Simulation summary

When Zn₂Au (#71) is calculated with PBEsol, the formation energy is -0.2 eV per atom.